Computed values

formula  space group  system  theory  remark  result
Co4B6O13  #217  neutral B-site vacancy (VB), 46-atom simulation cell, with respect to the elemental phases  r²SCAN  not the ground state  energy of formation 8.54 eV
ScHfCu  #129  -  N12  -  K_0 93 GPa
Rh7Ni2(10-10) surface  #162  7.9 Å thick  GGA-PBEsol  -  surface formation energy 2.66 J/m^2
Cd3Hg3S2Te4  Pm  Se substituting for Te (site 2 of 4), 1 in 8  r²SCAN  -  lattice parameter a 7.720 Å; b 4.468 Å; unit-cell parameter c 10.96 Å; avg. dopant–NN distance (4 neighbors) 2.681 Å; relative change in mean atomic volume -1.617 %
MgHgTe2(100) surface  #31  4.6 Å thick  WC  -  CBM depth below vacuum 3.18 eV
MnNi5  -  (10-10) film, about 7 Å thick ({11-20} on the underlying hexagonal axes), with Pd for the outermost Ni  HSE06  -  work function Φ 4.42 eV
Cu2GeSSe2(100) surface  #44  11.7 Å thick  mBEEF  -  DOS within ~0.2 eV of E_F 0.405 states/eV per atom
Rb2PdH4  #139  -  GW (G0W0 from r2SCAN)  -  computed band gap E_g 4.53 eV
Pt5Zn  #123  -  optB88-vdW  -  DOS within ~0.2 eV of E_F 1.251 states/eV per atom
In3GaPSb3  #1  -  HSE06  -  computed widest band gap in the vicinity of the Fermi level 0.366 eV; computed electronic gap between occupied and empty levels 0.366 eV
SrCaAg  #12  -  r²SCAN  -  formation energy from the elements -0.21 eV atom⁻¹
Pt5Ni  P-62m  -  r²SCAN  doubtful  mean atomic volume 14.8 Å³ per atom
Co4In3Sn4Pb  Amm2  -  r2SCAN+rVV10  -  DOS within ~0.4 eV of E_F 0.678 states/eV per atom; E_mix (ref. CoInSn and CoSnPb, both P4/mbm) 3.669 meV/atom
L12 Mn3Sb(111) surface  #221  8.7 Å thick  r²SCAN  -  average nearest-neighbor distance ⟨d_NN⟩ 2.668 Å; separation of the film's two opposite outermost atomic planes 7.882 Å; shortest interatomic distance 2.656 Å
RuCo2GeSi2(110) surface  #99  6.1 Å thick  HISS  doubtful  work function Φ 4.64 eV
SrMnNiAs2  #119  -  r²SCAN  -  DOS within ~0.4 eV of E_F 0.496 states/eV per atom; DOS spin polarization near E_F 55.36 %; largest on-site spin moment 3.641 μ_B